Computed values

According to r²SCAN, ordered Si0.5Ge0.3Sn0.2 in Cm, monoclinic (-1.5% uniaxial strain along [001]) has a longest center-to-vertex distance in the Sn coordination polyhedron of 2.635 Å and a mean transverse normal strain of 0.263 %. At the PET-OMat-S (machine-learned potential) level, Ba2SrCu3As3 in R32, rhombohedral (+0.5% uniaxial strain along [11-20]) shows an energy relative to the unstrained structure of 0.208 meV per atom and a σ_uniaxial (tensile > 0) of 0.514 GPa. At the PBEsol level, Ti2Ag in I4/mmm, tetragonal (-0.75% uniaxial strain along [001]) shows a cell volume per atom of 16.6 Å³ per atom. According to optB86b-vdW, ordered VSnS3.5Se0.5 in P3m1, trigonal has a computed electronic band gap of 0.00 eV. According to r²SCAN, Ti3Ru3IrPt2Sn3 in Imm2, orthorhombic (+2.25% uniaxial strain along [100], other dimensions held) has a mean distance to the closest neighbouring atom of 2.745 Å, a shortest center-to-vertex distance in the Ti coordination polyhedron of 2.723 Å and a longest center-to-vertex distance in the Ti coordination polyhedron of 2.986 Å. According to PBEsol, Co5Ti6 in Immm, orthorhombic (remark: without LO-TO splitting) has a top zone-centre optical mode of 315 1/cm. At the LDA level, SrCd2Cl6 in C2/m, monoclinic shows an electron effective mass of 0.40 m0. At the r²SCAN level, NbCo3Te4 in P-43m, cubic shows a density of states within about 0.2 eV of the Fermi energy of 0.689 states/eV per atom. At the r2SCAN+rVV10 level, Hf5Pt4Au in P4/mmm, tetragonal shows a formation energy per atom of -0.90 eV per atom. According to HSE06, La2Ru4GeSb3 in P-4m2, tetragonal (on the lattice of La2Ni4GeSb3) (remark: doubtful) has a density of states within about 0.2 eV of the Fermi energy of 0.470 states/eV per atom. According to LDA, PuB12 in Fm-3m (+2% uniaxial strain along [001]) has a density of states within about 0.4 eV of the Fermi energy of 0.297 states/eV per atom, a near-EF spin polarization of 33.14 % and a highest spin moment of any atom of 4.196 μB. According to r²SCAN, ScLaRu2O6 in C2/m has a density of states within about 0.2 eV of the Fermi energy of 0.494 states/eV per atom.